HSE06 run on Pb5SeTe4 (C2/m) finished: theoretical smallest direct gap = 1.085 eV
HISS+SOC run on Bi2MgSr2 (Cmc21, #36) finished: theoretical smallest direct gap = 0.663 eV